Computed values

(111)-oriented Si with 100% of its top-layer atoms carrying one OH apiece, etch step (*Si)3Si(OH) + H2O(g) + H2O(g) → (*Si)2Si(OH)2 + *SiH + H2O(g) (H2O breaking the Si-Si back bond, with a second H2O as the proton's relay), simulation cell of 1.15 nm²
functional: HSE06-D3(BJ)//r2SCAN+rVV10
remark: not checked against measurements
total adsorption energy of the two co-adsorbed reactants (negative for exothermic adsorption): -1.64 eV
reaction energy from separated reactants to separated products: -0.14 eV
reaction energy from separated reactants to separated products at the most favorable site found: -0.33 eV
energy of the adsorbed products relative to the separated reactants: -0.91 eV

baddeleyite-type hafnium oxide, S substituting for O adjacent to F in an interstitial position, most stable configuration of each charge state
functional: HSE06
remark: not checked against measurements
lowest of the three principal elastic dipole components, charge -1, Fermi level pinned to the VBM (positive = lattice dilation): 4.3 eV
median eigenvalue of Pij for q = -1 and EF = Ev (positive = lattice expansion): 12.8 eV
maximum principal elastic dipole, charge -1, EF − E_VBM = 0 (positive for expansion): 21.9 eV